DFT results

With r²SCAN+rVV10, we obtain for Ca₉Sn₃Si₄O₁₆I₈ [P1] a compression modulus of 36 GPa.

Calculations on Ca₂(O₂)F₂ [P1̄] with r²SCAN+rVV10 yield a compression modulus of 97 GPa.

With r2SCAN meta-GGA, we obtain for KAu₈Ga₁₄ [P3̄m1] a compression modulus of 64 GPa.

Calculations on LiGaTiGeO₆ [P1] with r2SCAN meta-GGA yield a compression modulus of 112 GPa.

Calculations on Rb₂SnTe₄ [P2₁/m] with r²SCAN+rVV10 yield a compression modulus of 13 GPa.

With r2SCAN meta-GGA, we obtain for monoclinic LaTaO4 [P21/c] a compression modulus of 140 GPa.

Calculations on NiO₂ [C2/m] with r2SCAN meta-GGA yield a compression modulus of 150 GPa.

With r2SCAN meta-GGA, we obtain for SrCa₂PbSe₃S [P4/mmm] a compression modulus of 51 GPa.

With r²SCAN+U, we obtain for Ti₂Nb₄V₄O₁₁ [C2/m] a compression modulus of 206 GPa.

With r²SCAN+U, we obtain for NaCuMgTiO4 [P21/m] a compression modulus of 128 GPa.

Calculations on BaAgN [P42/mmc] with r²SCAN+rVV10 yield a compression modulus of 69 GPa.

With r2SCAN meta-GGA, we obtain for Lu2I5Cl [F222] a compression modulus of 6 GPa.

With r2SCAN meta-GGA, we obtain for Ta₂CdC [P6₃/mmc] a compression modulus of 181 GPa.

Calculations on AgCd2InSb4 [Pc] with r2SCAN meta-GGA yield a compression modulus of 47 GPa.

Calculations on CaSi2 [I41/amd] with r2SCAN meta-GGA yield a compression modulus of 66 GPa.

With r²SCAN+U, we obtain for GaRhMo₃O₈ [Cc] a compression modulus of 128 GPa.